DFT results

Formula  Space group  Case  Method  Theoretical VBM–CBM gap [eV]
Nb2TiTa2C5  R3m  at 2 GPa  TASK  0.00
wurtzite-derived beryllium silicon nitride  -  -1% biaxial strain in the (010) plane  DD-r2SCANH  7.44